Computed values

Q: What does r2SCAN meta-GGA give for Mg2PtCu3 (space group R-3m)?
A: The heat of formation is -0.38 eV/atom.

Task: estimate the HSE06 hybrid DFT result for tetragonal Mg2O3V (space group I4/mmm).
Answer: net magnetization 0.00 μB/atom

Task: estimate the r2SCAN+rVV10 result for SnSb4Se8 (space group F-43m).
Answer: shear modulus of elasticity 5 GPa and E 13 GPa

Q: What does r2SCAN+rVV10 give for tetragonal In2NaPSe2(001) (space group I-4m2) (remark: may be polar)?
A: The surface energy is 0.98 J/m^2.